1. diamond (carbon), Zn_i defect, neutral charge state: r²SCAN distance from Zn to C (the 5th nearest C) 1.92 Å, stretching force constant between Zn and C (the 5th nearest C) 10.6 eV/Å²
2. 4H-silicon carbide [P6_3mc], Zn_i defect, 4H polytype, charge state +2: r²SCAN distance from Zn to C (the 4 nearest C) 1.95 Å, stretching force constant between Zn and C (the 4 nearest C) 11.2 eV/Å², distance from Zn to Si (the 6 nearest Si) 2.35 Å, stretching force constant between Zn and Si (the 6 nearest Si) 7.6 eV/Å²